Computed values

When the initial uptake of tetrakis(dimethylamido)hafnium after the inhibitor acetylacetone (enol) (100 Pa; a full layer wherever it stays) on clean W(110) vs. amorphous TiO$_2$ with 4.1 OH/nm² (precursor pressure at the surface 10 Pa) is calculated with transition-state theory on optB88-vdW//r2SCAN+rVV10 (no better than guessing on published processes) (remark: r2SCAN+rVV10 missed its lab check on sticking probabilities; first steps on ideal surfaces, not a film's selectivity; one patch of a glass that a learned potential made; this approach missed its lab check on selectivity; uptake on W(110) may be too high), the log10 of the relative uptake rate on W(110) versus TiO$_2$ at 150 °C is -17.4.